According to r²SCAN, BaCaNi$_3$Ge$_2$ (Pmma, No. 51) has a principal EFG component V$_{zz}$ at the Ba site of -21.0 ×10²¹ V/m², a Ba-site field-gradient asymmetry parameter of 0.48, an absolute value of the nuclear quadrupole coupling constant of barium of 120 MHz, a highest NQR transition frequency for Ba of 62.3 MHz, a principal EFG component V$_{zz}$ at the Ca site of 2.39 ×10²¹ V/m² and a Ca-site field-gradient asymmetry parameter of 0.94.

At the r²SCAN level, ScRuGe (P-62m, No. 189) shows a principal EFG component V$_{zz}$ at the Sc site of -1.35 ×10²¹ V/m², a Sc-site field-gradient asymmetry parameter of 0.47, an absolute value of the nuclear quadrupole coupling constant of scandium of 7.17 MHz, a highest NQR transition frequency for Sc of 1.50 MHz, a principal EFG component V$_{zz}$ at the Ru site of 8.04 ×10²¹ V/m² and a Ru-site field-gradient asymmetry parameter of 0.34.

At the r²SCAN+rVV10 level, Na$_2$NpI$_6$ (R-3, No. 148) shows a principal EFG component V$_{zz}$ at the Na site of 0.042 ×10²¹ V/m², a Na-site field-gradient asymmetry parameter of 0.00, an absolute value of the nuclear quadrupole coupling constant of sodium of 0.107 MHz, a highest NQR transition frequency for Na of 0.053 MHz, a principal EFG component V$_{zz}$ at the I site of 13.4 ×10²¹ V/m² and an I-site field-gradient asymmetry parameter of 0.06.

At the r²SCAN level, Zr$_5$In$_2$C$_3$ (R-3m, No. 166) shows a principal EFG component V$_{zz}$ at the In site of -26.6 ×10²¹ V/m², an In-site field-gradient asymmetry parameter of 0.00, an absolute value of the nuclear quadrupole coupling constant of indium of 497 MHz and a highest NQR transition frequency for In of 82.9 MHz.

According to r²SCAN, CaSiP$_2$ (I-42d, No. 122) has a principal EFG component V$_{zz}$ at the P site of 5.31 ×10²¹ V/m² and a P-site field-gradient asymmetry parameter of 0.58.

At the r²SCAN+rVV10 level, Pt$_2$Bi$_3$Te (P-3m1, No. 164) shows a principal EFG component V$_{zz}$ at the Bi site of 11.6 ×10²¹ V/m², a Bi-site field-gradient asymmetry parameter of 0.35, an absolute value of the nuclear quadrupole coupling constant of bismuth of 119 MHz, a highest NQR transition frequency for Bi of 19.6 MHz, a principal EFG component V$_{zz}$ at the Te site of -10.7 ×10²¹ V/m² and a Te-site field-gradient asymmetry parameter of 0.00.

According to r²SCAN+rVV10, Sr(NH$_3$)$_2$I$_2$ (C2/m, No. 12) has a principal EFG component V$_{zz}$ at the Sr site of -9.60 ×10²¹ V/m², a Sr-site field-gradient asymmetry parameter of 0.13, an absolute value of the nuclear quadrupole coupling constant of strontium of 70.8 MHz, a highest NQR transition frequency for Sr of 11.8 MHz, a principal EFG component V$_{zz}$ at the N site of -7.13 ×10²¹ V/m² and a N-site field-gradient asymmetry parameter of 0.02.

According to r²SCAN+U, CaLa$_2$MoO$_6$ (P2$_1$/c, No. 14) has a principal EFG component V$_{zz}$ at the Ca site of -1.88 ×10²¹ V/m², a Ca-site field-gradient asymmetry parameter of 0.34, an absolute value of the nuclear quadrupole coupling constant of calcium of 1.86 MHz, a highest NQR transition frequency for Ca of 0.394 MHz, a principal EFG component V$_{zz}$ at the La site of -12.9 ×10²¹ V/m² and a La-site field-gradient asymmetry parameter of 0.33.

At the r²SCAN+U+rVV10 level, Cs$_2$InTiI$_6$ (C2/m, No. 12) shows a principal EFG component V$_{zz}$ at the Cs site of -2.35 ×10²¹ V/m², a Cs-site field-gradient asymmetry parameter of 0.22, an absolute value of the nuclear quadrupole coupling constant of cesium of 0.195 MHz, a highest NQR transition frequency for Cs of 0.041 MHz, a principal EFG component V$_{zz}$ at the In site of 1.25 ×10²¹ V/m² and an In-site field-gradient asymmetry parameter of 0.04.

At the r²SCAN level, Y$_2$Co$_2$Ag (P4/mbm, No. 127) shows a principal EFG component V$_{zz}$ at the Y site of 5.67 ×10²¹ V/m², an Y-site field-gradient asymmetry parameter of 0.03, a principal EFG component V$_{zz}$ at the Co site of 3.42 ×10²¹ V/m², a Co-site field-gradient asymmetry parameter of 0.38, an absolute value of the nuclear quadrupole coupling constant of cobalt of 34.8 MHz and a highest NQR transition frequency for Co of 7.34 MHz.

At the r²SCAN level, Mg$_2$Ni$_3$Ga (R-3m, No. 166) shows a principal EFG component V$_{zz}$ at the Mg site of -0.47 ×10²¹ V/m², a Mg-site field-gradient asymmetry parameter of 0.00, an absolute value of the nuclear quadrupole coupling constant of magnesium of 2.25 MHz, a highest NQR transition frequency for Mg of 0.675 MHz, a principal EFG component V$_{zz}$ at the Ni site of -4.75 ×10²¹ V/m² and a Ni-site field-gradient asymmetry parameter of 0.39.

At the r²SCAN level, TlSe-type KInS2 (I4/mcm) shows a principal EFG component V$_{zz}$ at the K site of 1.90 ×10²¹ V/m², a K-site field-gradient asymmetry parameter of 0.00, an absolute value of the nuclear quadrupole coupling constant of potassium of 2.76 MHz, a highest NQR transition frequency for K of 1.38 MHz, a principal EFG component V$_{zz}$ at the In site of -6.45 ×10²¹ V/m² and an In-site field-gradient asymmetry parameter of 0.00.

According to r²SCAN, Y$_3$Mg$_3$CuAgAl (P-6, No. 174) has a principal EFG component V$_{zz}$ at the Y site of 3.81 ×10²¹ V/m², an Y-site field-gradient asymmetry parameter of 0.57, a principal EFG component V$_{zz}$ at the Mg site of -0.17 ×10²¹ V/m², a Mg-site field-gradient asymmetry parameter of 0.20, an absolute value of the nuclear quadrupole coupling constant of magnesium of 0.806 MHz and a highest NQR transition frequency for Mg of 0.240 MHz.

According to r²SCAN, HfZr$_2$N (Cmc2$_1$, No. 36) has a principal EFG component V$_{zz}$ at the Hf site of 16.8 ×10²¹ V/m², a Hf-site field-gradient asymmetry parameter of 0.47, an absolute value of the nuclear quadrupole coupling constant of hafnium of 1366 MHz, a highest NQR transition frequency for Hf of 286 MHz, a principal EFG component V$_{zz}$ at the N site of 0.66 ×10²¹ V/m² and a N-site field-gradient asymmetry parameter of 0.54.

At the r²SCAN level, Li$_2$GaH$_5$ (I4$_1$/amd, No. 141) shows a principal EFG component V$_{zz}$ at the Li site of -0.25 ×10²¹ V/m², a Li-site field-gradient asymmetry parameter of 0.29, an absolute value of the nuclear quadrupole coupling constant of lithium of 0.239 MHz, a highest NQR transition frequency for Li of 0.121 MHz, a principal EFG component V$_{zz}$ at the Ga site of 0.60 ×10²¹ V/m² and a Ga-site field-gradient asymmetry parameter of 0.00.

At the r²SCAN+rVV10 level, NpHfSe$_4$ (Imma, No. 74) shows a principal EFG component V$_{zz}$ at the Hf site of 3.14 ×10²¹ V/m², a Hf-site field-gradient asymmetry parameter of 0.49, an absolute value of the nuclear quadrupole coupling constant of hafnium of 255 MHz and a highest NQR transition frequency for Hf of 53.4 MHz.

According to r²SCAN, LaZr$_2$ (Cmcm, No. 63) has a principal EFG component V$_{zz}$ at the La site of -16.5 ×10²¹ V/m², a La-site field-gradient asymmetry parameter of 0.05, an absolute value of the nuclear quadrupole coupling constant of lanthanum of 82.1 MHz and a highest NQR transition frequency for La of 17.6 MHz.

At the r²SCAN level, Hf$_4$W$_2$Al$_3$C$_3$ (C2/c, No. 15) shows a principal EFG component V$_{zz}$ at the W site of -3.54 ×10²¹ V/m² and a W-site field-gradient asymmetry parameter of 0.55.

According to r²SCAN+rVV10, SrYCuTeSe$_2$ (Cmcm, No. 63) has a principal EFG component V$_{zz}$ at the Se site of 9.00 ×10²¹ V/m² and a Se-site field-gradient asymmetry parameter of 0.25.

At the r²SCAN level, La$_8$AuZn$_2$ (C2/m, No. 12) shows a principal EFG component V$_{zz}$ at the Zn site of -2.94 ×10²¹ V/m², a Zn-site field-gradient asymmetry parameter of 0.24, an absolute value of the nuclear quadrupole coupling constant of zinc of 8.68 MHz and a highest NQR transition frequency for Zn of 2.57 MHz.

At the r²SCAN level, Cu2AuGe4 (C2/m) shows a principal EFG component V$_{zz}$ at the Cu site of -0.83 ×10²¹ V/m², a Cu-site field-gradient asymmetry parameter of 0.11, an absolute value of the nuclear quadrupole coupling constant of copper of 4.41 MHz and a highest NQR transition frequency for Cu of 2.21 MHz.

At the r²SCAN level, CaScMg (P4/nmm) shows a principal EFG component V$_{zz}$ at the Ca site of -1.09 ×10²¹ V/m², a Ca-site field-gradient asymmetry parameter of 0.00, an absolute value of the nuclear quadrupole coupling constant of calcium of 1.07 MHz, a highest NQR transition frequency for Ca of 0.229 MHz, a principal EFG component V$_{zz}$ at the Sc site of 1.76 ×10²¹ V/m² and a Sc-site field-gradient asymmetry parameter of 0.00.

According to r²SCAN, SrSc$_4$Al$_5$ (P4/mmm, No. 123) has a principal EFG component V$_{zz}$ at the Sr site of -4.53 ×10²¹ V/m², a Sr-site field-gradient asymmetry parameter of 0.00, an absolute value of the nuclear quadrupole coupling constant of strontium of 33.4 MHz and a highest NQR transition frequency for Sr of 5.57 MHz.

According to r²SCAN, YAuO (P4/nmm, No. 129) has a principal EFG component V$_{zz}$ at the Y site of 3.50 ×10²¹ V/m², an Y-site field-gradient asymmetry parameter of 0.00, a principal EFG component V$_{zz}$ at the O site of 1.11 ×10²¹ V/m², an O-site field-gradient asymmetry parameter of 0.00, an absolute value of the nuclear quadrupole coupling constant of oxygen of 0.687 MHz and a highest NQR transition frequency for O of 0.206 MHz.

According to r²SCAN, SrCuScS$_3$ (Cmcm, No. 63) has a principal EFG component V$_{zz}$ at the Sr site of 1.55 ×10²¹ V/m², a Sr-site field-gradient asymmetry parameter of 0.08, an absolute value of the nuclear quadrupole coupling constant of strontium of 11.4 MHz, a highest NQR transition frequency for Sr of 1.90 MHz, a principal EFG component V$_{zz}$ at the Cu site of 0.88 ×10²¹ V/m² and a Cu-site field-gradient asymmetry parameter of 0.82.

At the r²SCAN+rVV10 level, C16H12N2O5Pb (C2/c) shows a principal EFG component V$_{zz}$ at the N site of -7.51 ×10²¹ V/m², a N-site field-gradient asymmetry parameter of 0.13, an absolute value of the nuclear quadrupole coupling constant of nitrogen of 3.71 MHz, a highest NQR transition frequency for N of 2.90 MHz, a principal EFG component V$_{zz}$ at the Pb site of -11.3 ×10²¹ V/m² and a Pb-site field-gradient asymmetry parameter of 0.96.

At the r²SCAN level, Hg$_2$Cd (I4/mmm, No. 139) shows a principal EFG component V$_{zz}$ at the Cd site of -11.4 ×10²¹ V/m² and a Cd-site field-gradient asymmetry parameter of 0.00.

According to r²SCAN, Cu$_3$In$_3$Ta$_2$S$_8$ (C2, No. 5) has a principal EFG component V$_{zz}$ at the Ta site of -12.2 ×10²¹ V/m², a Ta-site field-gradient asymmetry parameter of 0.41, an absolute value of the nuclear quadrupole coupling constant of tantalum of 935 MHz and a highest NQR transition frequency for Ta of 197 MHz.

At the r²SCAN+rVV10 level, Rb$_3$InBr$_6$ (P2$_1$/c, No. 14) shows a principal EFG component V$_{zz}$ at the In site of 1.75 ×10²¹ V/m², an In-site field-gradient asymmetry parameter of 0.35, an absolute value of the nuclear quadrupole coupling constant of indium of 32.7 MHz and a highest NQR transition frequency for In of 5.40 MHz.

According to r²SCAN, BaRh$_2$P$_2$ (C2/c, No. 15) has a principal EFG component V$_{zz}$ at the P site of -3.34 ×10²¹ V/m² and a P-site field-gradient asymmetry parameter of 0.22.

At the r²SCAN+rVV10 level, C$_4$H$_{14}$F$_4$N$_2$O$_2$V (P-1, No. 2) shows a principal EFG component V$_{zz}$ at the V site of 5.82 ×10²¹ V/m², a V-site field-gradient asymmetry parameter of 0.40, an absolute value of the nuclear quadrupole coupling constant of vanadium of 7.32 MHz and a highest NQR transition frequency for V of 1.54 MHz.

At the r²SCAN level, RbNa$_2$VO$_4$ (I-42m, No. 121) shows a principal EFG component V$_{zz}$ at the O site of 1.45 ×10²¹ V/m², an O-site field-gradient asymmetry parameter of 0.10, an absolute value of the nuclear quadrupole coupling constant of oxygen of 0.898 MHz and a highest NQR transition frequency for O of 0.269 MHz.